Measurements on BP (cubic, F-43m) find a formation enthalpy of -27.6 kcal/mol (298 K). DFT-r2SCAN predicts that BP (boron monophosphide) (P4<sub>2</sub>/mnm) has an enthalpy of formation of -0.33 eV per atom.